At the a collision-limit estimate on ωB97M(2)//PBE0-D3(BJ) with Lindemann falloff level, the gas-phase reaction OCHNCO → HCO + NCO (remark: not checked against measurements) shows a log10 of the upper limit to the rate constant in s⁻¹ at 300 °C in 100 Pa of N$_2$ of -19.5.